Task: estimate the HSE06 hybrid DFT result for substitutional bromine in cubic carbon in Fd-3m, #227.
Answer: distance from the Br atom to its nearest neighbour, C (charge 0) 1.83 Å, displacement of the Br atom from the lattice site (charge 0) 0.31 Å, distance from the Br atom to its nearest neighbour, C (charge -1) 1.82 Å and displacement of the Br atom from the lattice site (charge -1) 0.35 Å